DFT results

Calculations on Ga4In3AuBa2 (P-4m2, #115) with r2SCAN yield a width of hyperbolic range of 0.00 eV and a mean interband ε2 from 800 to 2500 nm of 30.
Calculations on LaCa2SbO6 (R-3, #148) with r²SCAN shifted to the HSE06 gap yield a refractive index at long wavelengths of 1.87, an electronic permittivity of 3.50, a refractive index at 589 nm of 1.90, a birefringence at long wavelengths of 0.037, a birefringence at 589 nm of 0.039 and a Abbe number of 43.
With r2SCAN, we obtain for Ir5La2Si4 (Fmmm, #69) a permittivity at 633 nm (ε1) of 1.8 and a permittivity at 633 nm (ε2) of 14.
With r2SCAN, we obtain for Rh4MgCu2S8 (R-3m, #166) an electron density of states mass of 1.3 m_e, an effective density of conduction states at 300 K of 3.9e+19 per cm³, a distance to the next conduction band of 0.50 eV, a hole mass of 2.0 m_e, a hole density of states mass of 7.4 m_e and an effective density of valence states at 300 K of 5e+20 per cm³.
Calculations on UCaCsBr6 (P-31c, #163) with r²SCAN+U yield a net magnetic moment of 0.33 μB per atom.
Calculations on La9Mg5Ni4 (P4/mmm) with r2SCAN yield a width of hyperbolic range of 0.00 eV and a mean interband ε2 from 800 to 2500 nm of 45.
Calculations on Ga8AuMg2 (P4/mmm, #123) with r2SCAN yield a mean Bader basin volume (Mg) of 6.3 Å³, a mean Bader basin volume (Au) of 23.9 Å³ and a mean Bader basin volume (Ga) of 20.5 Å³.
Calculations on CuLa2Si (Amm2, #38) with r2SCAN yield a formation energy of -0.50 eV per atom.